With LDA, we obtain for cubic ordered ZnSe0.75S0.25 (space group P-43m, No. 215) (remark: doubtful: it includes the strain energy of another functional's geometry) a formation energy referenced to the F-43m phases of ZnSe and ZnS of 7.456 meV atom⁻¹.